Computed values

* B for Si in plane 2 (site 2, with 4 Si as neighbours) at a contact of amorphous Ti0.50Si0.50 on Si, sample 10: PET-MAD (a learned potential, unrelaxed) segregation energy from the bulk -0.00696 eV
* Se_Ge at the a-Ti0.50(Si,Ge)0.50/Si0.5Ge0.5 interface (layer 1, site 2, neighbors: 2 Ti + 2 Ge + 2 Si, sample 4): PET-MAD (a learned potential, unrelaxed) segregation energy from the bulk -1.40 eV
* sample 2 of the a-Ti0.33(Si,Ge)0.67/Si0.5Ge0.5 contact stack with Sb in place of Si in the amorphous layer (site 14, coordination shell of 5 Ti, 1 Ge and 2 Si): PET-MAD (a learned potential, unrelaxed) segregation energy from the bulk -0.361 eV
* Sb_Si at the a-Ti0.62Si0.38/Si contact (plane 3, site 2, 4 Si neighbours, sample 2): r2SCAN (VASP, relaxed, force limit: 0.01) segregation energy from the bulk -0.542 eV, shift of the electron barrier -0.293 eV, volume added by the dopant 3.24 Å³
* Se for Si in the film (site 12, with 4 Ti and 4 Si as neighbours) at a contact of amorphous Ti0.33Si0.67 on Si, sample 1: PET-MAD (a learned potential, unrelaxed) segregation energy from the bulk -1.01 eV